{"compound": "oxygen vacancy with incorporated nitrogen near the interface between amorphous Al₂O₃ and the amorphous InGaZnO₄ beneath it", "system": "in the amorphous InGaZnO₄, 1.6 Å away from interface 2", "method": "HISS", "remark": "one site in one model; includes a wider rearrangement of the stack; a lower structure may be missing; an unsure charge correction; not checked against measurements", "passivation reaction energy at the midgap Fermi level of amorphous InGaZnO₄, chemical potential set by N₂ molecules (negative if exothermic) [eV]": -0.32, "ΔE of the reaction defect + NH₃ → passivated defect + 3/2 H₂ at EF = midgap of amorphous InGaZnO₄ (ΔE < 0 exothermic) [eV]": 0.91}
{"compound": "V_O + N near the interface of amorphous SiO₂ on beta-Ga₂O₃(-201)", "system": "1.0 Å on the β-Ga₂O₃ side of interface 1", "method": "HISS", "remark": "one site in one model; not checked against measurements", "passivation reaction energy (negative if exothermic) exchanging atoms with N2 molecules (Fermi level at mid-gap of β-Ga2O3) [eV]": 1.91, "passivation reaction energy (negative if exothermic) from NH3, releasing 3/2 H2 (Fermi level at mid-gap of β-Ga2O3) [eV]": 3.14}